Simulation summary

NaH<sub>3</sub>Se<sub>2</sub>O<sub>6</sub> [P2<sub>1</sub>/c] was studied in DFT-PBEsol, where its calculated direct band gap equals 4.46 eV. When NaH3Se2O6 (P21/c) is measured, the optical gap is 4.9 eV (single crystal, 298 K, approximate value, optical absorption edge).